With HSE06 hybrid DFT, we obtain for an interstitial O2 molecule in amorphous In-Ga-Zn oxide (In:Ga:Zn = 2:1:2) (at a site beside a void where it rests at charge 0 as a triplet O2 molecule, with O bonded to no metal, and O bonded to Zn at 2.44 Å) (remark: a learned potential made the glass; not checked against measurements, and a related check on crystals missed; one site in one model; includes a lasting rearrangement of the glass) an effective U parameter (correlation energy) of 0.54 eV.
Calculations on amorphous Ga₂O₃ with one O atom replaced by N (O site originally coordinated by three Ga atoms at 1.83, 1.91 and 1.92 Å) with HISS (remark: a learned potential made the glass; not checked against measurements, and a related check on crystals missed; a single hole may be bound too weakly; one site in one model) yield an effective U parameter (correlation energy) of 0.96 eV.
With DD-PBE0, we obtain for oxygen interstitial defect in amorphous In-Ga-Zn oxide of metal composition In:Ga:Zn = 10:1:1 (at a site where it rests at charge 0 as a peroxide ion, with O bonded to Ga at 1.86 Å, In at 2.40 Å, and O bonded to Zn at 2.19 Å, In at 2.20 Å, In at 2.22 Å) (remark: a learned potential made the glass; not checked against measurements, and a related check on crystals missed; a single hole may be bound too weakly; one site in one model) an effective U parameter (correlation energy) of 0.35 eV.
With TASK, we obtain for a near-interface O vacancy in the nitrided SiO₂/4H-SiC system on the polar (0001) and (000-1) faces (nitrided SiO₂/4H-SiC(0001) interface 1 (Si face), 5.5 Å into the a-SiO₂, site coordinated by 2 Si) (remark: one site in one model; not converged with the cell's size; the same calculation in HSE06 missed its lab check) a Hubbard U of the defect level, U_eff, with q = +1 as the middle charge state of -1.63 eV.
Calculations on an O vacancy near the interface of ZrO2/SiO2 on Si(001) (2.2 Å into the amorphous SiO2 from interface 1, the upper (001) face of Si against SiO2, at a site bonded to 2 Si) with HISS (remark: one site in one model; not converged with the cell's size; the same calculation in HSE06 missed its lab check) yield a Hubbard U of the defect level, U_eff, with q = +1 as the middle charge state of -0.28 eV.
With HSE06 hybrid DFT, we obtain for oxygen interstitial defect in amorphous In-Ga-Zn oxide of metal composition In:Ga:Zn = 2:3:1 (at a site where it rests at charge 0 as a peroxide ion, with O bonded to Ga at 2.06 Å, Ga at 2.24 Å, In at 2.28 Å, and O bonded to In at 2.19 Å, In at 2.45 Å) (remark: a learned potential made the glass; not checked against measurements, and a related check on crystals missed; a single hole may be bound too weakly; one site in one model) an effective U parameter (correlation energy) of -0.71 eV.
Calculations on interstitial oxygen in amorphous indium gallium oxide (In:Ga = 1:2) (at a site where it rests at charge 0 as a peroxide ion, with O bonded to Ga at 1.82 Å, and O bonded to Ga at 1.81 Å, Ga at 2.22 Å) with DD-PBE0 (remark: a learned potential made the glass; not checked against measurements, and a related check on crystals missed; a single hole may be bound too weakly; one site in one model; includes a lasting rearrangement of the glass; a lower form of another sort isn't counted) yield an effective U parameter (correlation energy) of -1.47 eV.
With HSE06 hybrid DFT, we obtain for an O vacancy near the interface of HfSiO4 on Si(001) (0.4 Å into the amorphous HfSiO4 from interface 1, the upper (001) face of Si against HfSiO4, at a site bonded to 1 Hf + 1 Si) (remark: one site in one model; a lower structure may be missing; this method missed its lab check) a Hubbard U of the defect level, U_eff, with q = +1 as the middle charge state of -0.01 eV.
Calculations on self-trapped holes (a peroxide at charge +2) in amorphous Ga-Zn oxide (Ga:Zn = 2:1) (on atoms within a few Å of an O site at the top of the valence band, originally bonded to Zn at 1.86 Å, Zn at 1.87 Å, Zn at 1.90 Å) with HISS (remark: a learned potential made the glass; not checked against measurements, and a related check on crystals missed; a single hole may be bound too weakly; one site in one model) yield an effective U parameter (correlation energy) of -0.71 eV.
With HSE06 hybrid DFT, we obtain for interstitial oxygen in amorphous indium zinc oxide (In:Zn = 2:1) (site hosting a peroxide (O₂²⁻) unit at defect charge 0, one O lying 2.11 and 2.23 Å from two In atoms, the other 1.97 Å from Zn and 2.20 Å from In) (remark: a learned potential made the glass; not checked against measurements, and a related check on crystals missed; a single hole may be bound too weakly; one site in one model) an effective U parameter (correlation energy) of -0.76 eV.
Calculations on a self-trapped hole center in the peroxide configuration (q = +2) in a-InGaZnO₄ (quench rate 3 K ps⁻¹) (within a few Å of an O site at EV, initially d(O–Ga) = 1.80 Å and d(O–Zn) = 1.91, 1.98 Å) with HSE06 hybrid DFT (remark: a learned potential made the glass; not checked against measurements, and a related check on crystals missed; a single hole may be bound too weakly; one site in one model) yield an effective U parameter (correlation energy) of -0.31 eV.
With r2SCAN meta-GGA, we obtain for an O vacancy near the interface of amorphous SiO2 on amorphous InGaZnO4 (model 2) (5.7 Å into the amorphous SiO2 from interface 2, at a site bonded to 2 Si) (remark: one site in one model; not converged with the cell's size; the same calculation in HSE06 missed its lab check) a Hubbard U of the defect level, U_eff, with q = +1 as the middle charge state of -0.11 eV.